DFT results

Calculations on Hf4B3C in Pm-3m with RPA@r2SCAN yield an energy relative to the composition-weighted average of HfC and HfB in their Fm-3m forms of 27.23 meV/atom.